Calculated properties

Compound; Symmetry; Case; Functional; Remark; Result
SrCd; Pm-3m; -; DFT (PBE); -; "density of states within about 0.2 eV of the Fermi level 0.734 states/eV per atom; mean Fermi velocity 5.684 10⁵ m/s"
ZrTiSi2; P21/m; +1% biaxial strain in the (100) plane; DFT (PBE); -; "density of states within about 0.2 eV of the Fermi level 0.302 states/eV per atom; energy relative to the unstrained cell 3.018 meV/atom; mean in-plane stress, positive in tension 2.876 GPa"
SrAg2Si2; I4/mmm, No. 139; ε_biax = +1% in the (001) plane; DFT (PBEsol); -; "density of states within about 0.2 eV of the Fermi level 0.304 states/eV per atom; energy relative to the unstrained cell 1.375 meV/atom; mean in-plane stress, positive in tension 1.163 GPa"
W3Ge2Si4; Cm; +2.25% biaxial strain in the (100) plane; DFT (PBE); doubtful; density of states within about 0.2 eV of the Fermi level 0.154 states/eV per atom
TaSiC2; P3m1, No. 156; uniaxial strain ∥ [0001]: -1.2%; DFT (PBEsol); -; "density of states within about 0.2 eV of the Fermi level 0.263 states/eV per atom; energy relative to the unstrained cell 1.820 meV/atom; uniaxial stress, positive in tension -4.056 GPa"
Ta3WN4; Imm2, No. 44; ε_biax = +2% in the (010) plane; DFT (PBEsol); -; "density of states within about 0.2 eV of the Fermi level 0.281 states/eV per atom; energy relative to the unstrained cell 19.27 meV/atom; mean in-plane stress, positive in tension 14.35 GPa"
Hf3S2Se2Te2; -; 2D form; r2SCAN meta-GGA; -; density of states within about 0.2 eV of the Fermi level 0.104 states/eV per atom
NbW3CrN5; P3m1, No. 156; ε_biax = -0.5% in the (0001) plane; DFT (PBE); -; "density of states within about 0.2 eV of the Fermi level 0.582 states/eV per atom; spin polarisation near the Fermi level 25.51 %; energy relative to the unstrained cell 1.099 meV/atom; mean in-plane stress, positive in tension -3.434 GPa"
Pb2SbTaO6; P4/mmm; at 8 GPa; LAK; -; density of states within about 0.2 eV of the Fermi level 0.211 states/eV per atom
SrFeCO2; P4/mmm, No. 123; uniaxial strain ∥ [001]: +0.75%; DFT (PBEsol); -; "density of states within about 0.2 eV of the Fermi level 0.361 states/eV per atom; spin polarisation near the Fermi level -5.39 %; largest spin moment on one atom 2.109 μB"
NaHgAs; P4/nmm, No. 129; -; DFT (PBEsol); -; density of states within about 0.2 eV of the Fermi level 0.167 states/eV per atom
Pb3Ge5; Pm; on the lattice of Sn3Ge5; r2SCAN meta-GGA; -; density of states within about 0.2 eV of the Fermi level 0.380 states/eV per atom
ordered Ta0.5Nb0.5Si0.75Ge0.25; Pm, No. 6; ε_biax = -0.75% in the (001) plane; PBEsol+SOC; -; density of states within about 0.2 eV of the Fermi level 0.383 states/eV per atom
α-SnO; P4/nmm; -; PBE+D3(BJ); -; density of states within about 0.2 eV of the Fermi level 0.036 states/eV per atom
CuIn; R-3m, No. 166; -; DFT (PBEsol); -; density of states within about 0.2 eV of the Fermi level 0.401 states/eV per atom
Zr2CSi; R-3m, No. 166; -; DFT (PBE); -; "density of states within about 0.2 eV of the Fermi level 0.356 states/eV per atom; mean Fermi velocity 5.636 10⁵ m/s"